First-principles data

Calculations on Ba2AsVO6 (Amm2) with MACE-MPA-0 (machine-learned potential) yield a lowest optical-branch frequency at the BZ center (negative for an imaginary mode) of 46.26 1/cm. With SevenNet-0 (machine-learned potential), we obtain for In3Ga2P3As2 (R3m) (pressurized to 2 GPa) a lowest optical-branch frequency at the BZ center (negative for an imaginary mode) of 35.62 1/cm. Calculations on the tin silicide SnSi5 (P3m1) (under +2.4% shear between [0001] and [11-20]) with GFN1-xTB (tight binding) yield a lowest optical-branch frequency at the BZ center (negative for an imaginary mode) of 51.04 1/cm. Calculations on the tantalum tungsten carbide TaWC2 (P4/mmm) (ε_biax = +1.5% in the (001) plane, all other strains zero) with DFT-PBEsol yield a lowest optical-branch frequency at the BZ center (negative for an imaginary mode) of 109.3 1/cm. With MS2, we obtain for ScInN2 (P4/mmm) (+1.5% uniaxial strain along [001]) a lowest optical-branch frequency at the BZ center (negative for an imaginary mode) of 167.3 1/cm. Calculations on GaAlAsSb (I212121) with PET-OMAD-S (machine-learned potential) yield a lowest optical-branch frequency at the BZ center (negative for an imaginary mode) of 67.22 1/cm. With DFT-r2SCAN, we obtain for the calcium gold arsenide CaAuAs (P63/mmc) a lowest optical-branch frequency at the BZ center (negative for an imaginary mode) of 21.23 1/cm. Calculations on In2PSb (P3m1) with PET-OMat-S (machine-learned potential) yield a lowest optical-branch frequency at the BZ center (negative for an imaginary mode) of 36.52 1/cm. Calculations on Sb2Se2Te (R3m) with PBE+D3(BJ) yield a lowest optical-branch frequency at the BZ center (negative for an imaginary mode) of 51.08 1/cm. With PET-OMat-S (machine-learned potential), we obtain for the Ag-Sn compound AgSn2 (Fm-3m) (in the IrSn2 lattice) a lowest optical-branch frequency at the BZ center (negative for an imaginary mode) of 120.6 1/cm. With DFT-PBEsol, we obtain for hexagonal YSi2 (remark: doubtful) a lowest optical-branch frequency at the BZ center (negative for an imaginary mode) of 139.0 1/cm. With DFT-PBEsol, we obtain for 4H-ZnSe a lowest optical-branch frequency at the BZ center (negative for an imaginary mode) of 43.85 1/cm.